Computed values

trigonal calcium nitride (Ca3N2) [P-3m1] | r²SCAN | atomic volume 17.1 Å3/atom